DFT results

[harmonic transition-state theory on RPBE//rev-vdW-DF2] the reaction SiHF* → SiF* + H* on Rh(111) (remark: the saddle is mainly another motion than the bond's breaking): lg(k_fwd/s⁻¹) at 200 °C = 12.3, lg(k_fwd/s⁻¹) at 300 °C = 12.3, lg(k_fwd/s⁻¹) at 400 °C = 12.3, log10 of the reverse rate constant in s⁻¹ at 300 °C, per site at unit coverages = 5.2
[r²SCAN + Landauer transport] Zn-decorated Σ11 (113)[1-10] STGB of FCC Ir, on Ir sites, solute coverage 2.72 atoms/nm² (remark: this method missed its lab check on pure metals' clean boundaries; may not be converged): RA_doped − RA_clean = 0.187 fΩ m², resistance–area product (RA) = 0.471 fΩ m², mean electron reflection probability = 49.0 %, areal Landauer conductance = 1.039 ×10¹⁵ S/m²
[transition-state theory on r²SCAN+rVV10] bare W(110), tricarbonyl(cycloheptatriene)molybdenum adsorbed on a full inhibitor layer of acetic acid (bound by AcOH → C2H3O2* + ½ H2; 7.4 per nm²), 1.48 nm² cell, gas at 10 Pa (remark: not checked against measurements; with estimated vibrations): log10 of the equilibrium site occupancy (fraction of sites) by the intact molecule at 250 °C, neglecting reactions = -8.4
[HSE06] monoclinic HfO2, O-site S, charge +1, spin 1/2, on the O site with 3 Hf at a mean 2.08 Å, about C1 symmetry, nucleus: O with 3 Hf at 2.06 to 2.15 Å, 3.0 Å from the atom with the most spin (remark: this charge is never the stable one): ¹⁷O Fermi contact term = -6.87 MHz, axial component of the ¹⁷O hyperfine tensor, (A∥ − A_iso)/2 = -4.12 MHz, ¹⁷O quadrupole coupling constant = 1.92 MHz, η = 0.48, site spin magnetisation (Voronoi-cell integration) = 0.027 electrons, site-projected net spin of s character (PAW sphere) = 0.001 electrons
[HSE06] β-Ga2O3, Ga-site Cr, charge +2, spin 1/2, on the Ga site with 4 O at a mean 1.84 Å, about Cs symmetry, nucleus: O with 1 Cr at 1.71 Å and 2 Ga at 1.92 to 2.13 Å, 1.71 Å from the atom with the most spin, mean of 2 alike: ¹⁷O A-tensor eigenvalue of smallest magnitude = 10.0 MHz, principal component of A(¹⁷O) with the second-largest magnitude = -15.2 MHz, ¹⁷O principal hyperfine coupling constant (largest in magnitude) = 19.4 MHz, core contribution to the ¹⁷O Fermi contact term = -1.77 MHz
[HSE06-D3(BJ) on r²SCAN+rVV10 geometries] one CH4 molecule on free-standing monolayer h-BN with a triangular nine-atom hole (six B and three N) whose 9 rim atoms each carry one H, at the TS for diffusion through the layer: theoretical band gap at Γ for a periodic sheet of 96 atoms = 5.43 eV
[r²SCAN+rVV10] Cl-covered Ge(110), reaction P(SiH3)3(g) + Cl* → P(SiH3)2* + SiH3Cl(g) (exchange with a surface group; the two bonds swap partners) at a surface Ge atom, 1.36 nm² cell (remark: includes the strain of a crowded layer): TS distance between the P and Ge atoms that become bonded = 2.48 Å, TS distance between the Si and Cl atoms that become bonded = 2.28 Å, transition-state interatomic distance of the P–Si bond broken in the reaction = 2.58 Å, transition-state interatomic distance of the Ge–Cl bond broken in the reaction = 2.69 Å, lower bound on ν‡ (imaginary mode, absolute value) = 127 cm⁻¹
[HSE06//r²SCAN+rVV10] 4H-SiC(0001), with one H on each top Si atom, after adsorbing 1.0 HCl per nm², removal of one surface atom as SiCl(g), 0.98 nm^2 surface supercell (remark: not checked against measurements; a rebuilt layer, which a real surface needn't reach; an upper bound; on the hexagonally stacked one of this polytype's two terraces): removal energy at the easiest site found, with any ligands taken from the surface = 9.36 eV
[B2GP-PLYP-D3(BJ)//ωB97X-D3(BJ)] removal of PH3 from gaseous W(CO)5(PH3) to leave W(CO)5 (remark: not checked against measurements): bond dissociation energy (BDE) at 0 K = 1.87 eV
[rev-vdW-DF2] CH3NCH(ads) on Mo(321): Bader charge on the adsorbate (net) = -1.00 e, Δφ on adsorption at 1.11 nm² per adsorbate = -0.55 eV, highest-frequency harmonic mode of the adsorbate = 2998 cm⁻¹
[r²SCAN+rVV10//rev-vdW-DF2] surface reaction SiCl* + H* → HCl* + Si* on the Si-terminated NiSi2(111) surface (remark: the same calculation in rev-vdW-DF2 missed its lab check): E_a relative to separately adsorbed reactants = 1.51 eV
[DD-PBE0] O vacancy that has trapped two H in amorphous In–Zn oxide of composition In:Zn = 1:3, averaged over sites (remark: a learned potential made the glass; not checked against measurements): (0/+2) CTL below the CBM = -0.49 eV, energy separation E_C − E_T for the +2/0 transition, each charge state having made any downhill hop = -0.41 eV
[LAK on r²SCAN geometries] a-InGaZnO4 at a low density of 5.53 g/cm³, Ga atom (bonded to 4 O; 3.14 Å from the defect) at an O vacancy holding two H (charge +2; as one H on metal and a hydroxyl; the missing O was bonded to 1 In and 2 Ga; nearest metals Ga at 1.7 Å, In at 2.2 Å, Ga at 2.5 Å, Zn at 3.0 Å and Ga at 3.5 Å) (remark: such values missed their lab check; a learned potential made the glass): ⁷¹Ga quadrupole coupling constant (C_Q) = -13.0 MHz
[ωB97M-V/SMD//B3LYP-D4] aqueous cleavage of the Si-Si bond of SiH2(OH)-SiH2PH2 (a cluster model of phosphorus-doped silicon) by HF2⁻, 1 M etchant, 3 more waters treated explicitly, associative channel (remark: this method missed its lab check): Gibbs energy change ΔG for forming the prereaction complex from the separated reactants at 25 °C = 20.7 kJ mol⁻¹, G_rel of the 1st TS (Si–F formation with 2-fold H transfer, 25 °C, separated reactants as reference) = 58.4 kJ mol⁻¹, G(first intermediate, adduct) − G(separated reactants) at 25 °C = 35.0 kJ mol⁻¹, Gibbs free energy of TS2 (Si–Si cleavage and H transfer) relative to the separated reactants at 25 °C = 66.8 kJ mol⁻¹, second-intermediate free energy referenced to the free reactants (bond broken, entering group bonded to the centre, 25 °C) = 50.6 kJ mol⁻¹, ΔG_PC relative to isolated reactants (T = 25 °C) = -108.1 kJ mol⁻¹
[RPBE on rescaled r²SCAN geometries] IrSi (space group No. 62), interstitial O atom, O2 partial pressure of 1 bar, provided no compound precipitates (remark: not checked against measurements): common logarithm of the equilibrium O-to-host atom ratio in solid solution at 100 °C = -12.2, common logarithm of the equilibrium O-to-host atom ratio in solid solution at 400 °C = -8.8, common logarithm of the equilibrium O-to-host atom ratio in solid solution at 800 °C = -7.2
[ωB97X-D3(BJ)] gaseous SeH(OtBu), name: (tert-butoxo)hydridoselenium: selenium–hydrogen distance (centre to ligand) = 1.475 Å, distance between Se and O = 1.788 Å, angle H-Se-O = 97 degrees